When a Ga atom (bonded to 4 O; 3.61 Å from the defect) at interstitial H (charge -1; as H on metal; nearest metals Zn at 1.7 Å, In at 1.8 Å, In at 2.8 Å, Ga at 3.3 Å and Zn at 3.5 Å) in a-InGaZnO<sub>4</sub> (cooling rate 3 K/ps) is calculated with HSE06 on r²SCAN geometries (remark: such values missed their lab check; a learned potential made the glass; usually not the lowest form at this charge), the ⁷¹Ga C_Q is 15.4 MHz.